Computed values

Ag ad-cluster of 4 atoms on Cu(111), unreacted with the surface by PBEsol (remark: the same calculation in r2SCAN+rVV10 missed its lab check) → energy of the heaped or upright form less the flat-lying form 0.66 eV